[r²SCAN] BaLa3O3 [R3m, rhombohedral]: largest atom-resolved magnetic moment = 0.22 μB, magnetization = 0.10 T, absolute DOS spin polarization at EF = 12 %
[r²SCAN] Cr2HfGeSe6 [Fdd2, orthorhombic]: largest atom-resolved magnetic moment = 2.95 μB, magnetization = 0.30 T, energy of the lowest non-ferromagnetic order relative to the ferromagnetic state = 18 meV per magnetic atom
[r²SCAN] MnAu2Sn3 [P6_3/mmc, hexagonal] (remark: the magnetic order is undecided): largest atom-resolved magnetic moment = 3.84 μB, magnetization = 0.33 T, absolute DOS spin polarization at EF = 8 %, energy of the lowest non-ferromagnetic order relative to the ferromagnetic state = 2 meV per magnetic atom
[r²SCAN] SrMgFe2 [I4/mmm, tetragonal] (remark: the magnetic order is undecided): largest atom-resolved magnetic moment = 2.85 μB, magnetization = 0.64 T, absolute DOS spin polarization at EF = 30 %, energy of the lowest non-ferromagnetic order relative to the ferromagnetic state = 0.0 meV per magnetic atom
[r2SCAN+U] orthorhombic FeAlO3: largest atom-resolved magnetic moment = 3.86 μB, magnetization = 0.00 T, energy of the lowest non-ferromagnetic order relative to the ferromagnetic state = -174 meV per magnetic atom [lab value: saturation moment per atom = 0.08 μB (orthorhombic, powder, approximate, spontaneous magnetization per Fe)]
[r2SCAN+U] CsCu4MgCoF18 [Pmmm, orthorhombic]: largest atom-resolved magnetic moment = 3.12 μB, magnetization = 0.00 T, energy of the lowest non-ferromagnetic order relative to the ferromagnetic state = -211.7 meV per magnetic atom
[r2SCANh] CuFeSc2O5 [P-6m2]: largest atom-resolved magnetic moment = 3.78 μB, magnetization = 0.00 T, energy of the lowest non-ferromagnetic order relative to the ferromagnetic state = -255 meV per magnetic atom
[r²SCAN] ferric selenide [R-3c, rhombohedral] (remark: the magnetic order is undecided): largest atom-resolved magnetic moment = 3.45 μB, magnetization = 0.00 T
[r²SCAN] La3B2 [P-31m, trigonal] (remark: the magnetic order is undecided): largest atom-resolved magnetic moment = 0.06 μB, magnetization = 0.01 T, absolute DOS spin polarization at EF = 4 %
[r2SCAN+U+rVV10] Mn2WO7 [P2_1/c, monoclinic]: largest atom-resolved magnetic moment = 2.57 μB, magnetization = 0.00 T, energy of the lowest non-ferromagnetic order relative to the ferromagnetic state = -10 meV per magnetic atom
[PBEsol] MnFeRu2 [Ama2, orthorhombic]: largest atom-resolved magnetic moment = 1.43 μB, magnetization = 0.01 T, absolute DOS spin polarization at EF = 10 %
[r²SCAN] Co8Ge [I4/mmm, tetragonal]: largest atom-resolved magnetic moment = 1.89 μB, magnetization = 1.65 T, absolute DOS spin polarization at EF = 57 %, energy of the lowest non-ferromagnetic order relative to the ferromagnetic state = 221 meV per magnetic atom
[HSE06] Ti2InN MAX phase: largest atom-resolved magnetic moment = 0.11 μB, magnetization = 0.07 T
[r2SCAN+U] La5Cr5O14 [C2/c, monoclinic]: largest atom-resolved magnetic moment = 2.65 μB, magnetization = 0.00 T, energy of the lowest non-ferromagnetic order relative to the ferromagnetic state = -144 meV per magnetic atom
[r2SCAN+U] CaFeScO4 [P2_1/c, monoclinic]: largest atom-resolved magnetic moment = 3.96 μB, magnetization = 0.00 T, energy of the lowest non-ferromagnetic order relative to the ferromagnetic state = -54 meV per magnetic atom
[r2SCAN+U] Zr2MoO6 [P-1, triclinic] (remark: the magnetic order is undecided): largest atom-resolved magnetic moment = 1.15 μB, magnetization = 0.23 T, energy of the lowest non-ferromagnetic order relative to the ferromagnetic state = 0.0 meV per magnetic atom
[r²SCAN] NaFeO3 [Cmcm, orthorhombic] (remark: the magnetic order is undecided): largest atom-resolved magnetic moment = 2.18 μB, magnetization = 0.00 T, energy of the lowest non-ferromagnetic order relative to the ferromagnetic state = -1 meV per magnetic atom
[r²SCAN] ZrMnRu4Ga4 [P4/mmm]: largest atom-resolved magnetic moment = 3.75 μB, magnetization = 0.00 T, absolute DOS spin polarization at EF = 0.00 %, energy of the lowest non-ferromagnetic order relative to the ferromagnetic state = -133 meV per magnetic atom
[r²SCAN] Cr2MnGe [Fm-3m, cubic]: largest atom-resolved magnetic moment = 3.48 μB, magnetization = 0.22 T, absolute DOS spin polarization at EF = 92 %, energy of the lowest non-ferromagnetic order relative to the ferromagnetic state = -244 meV per magnetic atom
[r2SCAN+rVV10] Pt2SnVSe6 [Pnnm, orthorhombic] (remark: the magnetic order is undecided): largest atom-resolved magnetic moment = 2.08 μB, magnetization = 0.04 T, absolute DOS spin polarization at EF = 32 %, energy of the lowest non-ferromagnetic order relative to the ferromagnetic state = -18 meV per magnetic atom
[r2SCAN+U] CdMn3Ti2O8 [Imm2, orthorhombic]: largest atom-resolved magnetic moment = 4.15 μB, magnetization = 0.00 T, energy of the lowest non-ferromagnetic order relative to the ferromagnetic state = -30.3 meV per magnetic atom
[r²SCAN] CuV8O20 [Amm2, orthorhombic] (remark: the magnetic order is undecided): largest atom-resolved magnetic moment = 0.32 μB, magnetization = 0.03 T, energy of the lowest non-ferromagnetic order relative to the ferromagnetic state = 0.0 meV per magnetic atom
[r²SCAN] Ca2Ge2O6(O2) [P-1, triclinic]: largest atom-resolved magnetic moment = 0.65 μB, magnetization = 0.05 T, energy of the lowest non-ferromagnetic order relative to the ferromagnetic state = -39 meV per magnetic atom
[r2SCAN+U] HfMoO4 [P2_1/c, monoclinic] (remark: the magnetic order is undecided): largest atom-resolved magnetic moment = 1.25 μB, magnetization = 0.36 T, energy of the lowest non-ferromagnetic order relative to the ferromagnetic state = 0.0 meV per magnetic atom
[r2SCAN+rVV10] CdFe2S4 [P-3m1]: largest atom-resolved magnetic moment = 3.41 μB, magnetization = 0.00 T, energy of the lowest non-ferromagnetic order relative to the ferromagnetic state = -374 meV per magnetic atom
[r²SCAN] Ni2Pd3Au [P4mm, tetragonal] (remark: the magnetic order is undecided): largest atom-resolved magnetic moment = 0.92 μB, magnetization = 0.00 T, absolute DOS spin polarization at EF = 0.00 %, energy of the lowest non-ferromagnetic order relative to the ferromagnetic state = -1 meV per magnetic atom
[r2SCAN+rVV10] TiWS4 [P2, monoclinic] (remark: the magnetic order is undecided): largest atom-resolved magnetic moment = 0.14 μB, magnetization = 0.00 T, absolute DOS spin polarization at EF = 23 %
[r2SCAN+U] weberite-type Ag2NiCrF7 [Imma] (remark: the magnetic order is undecided): largest atom-resolved magnetic moment = 2.39 μB, magnetization = 0.08 T, energy of the lowest non-ferromagnetic order relative to the ferromagnetic state = -3 meV per magnetic atom
[r2SCAN+U] NiCr3O6 [Pc, monoclinic]: largest atom-resolved magnetic moment = 2.30 μB, magnetization = 0.00 T, absolute DOS spin polarization at EF = 0.00 %, energy of the lowest non-ferromagnetic order relative to the ferromagnetic state = -8.4 meV per magnetic atom
[r2SCAN+U] Ni2CrO5 [I4_1/amd, tetragonal]: largest atom-resolved magnetic moment = 1.62 μB, magnetization = 0.00 T, energy of the lowest non-ferromagnetic order relative to the ferromagnetic state = -39 meV per magnetic atom
[r²SCAN] Mn3TeS2 [Ibam]: largest atom-resolved magnetic moment = 4.29 μB, magnetization = 0.00 T, energy of the lowest non-ferromagnetic order relative to the ferromagnetic state = -160.3 meV per magnetic atom
[r2SCAN+U+rVV10] CrVF7 [C222_1, orthorhombic]: largest atom-resolved magnetic moment = 2.39 μB, magnetization = 0.00 T, energy of the lowest non-ferromagnetic order relative to the ferromagnetic state = -12 meV per magnetic atom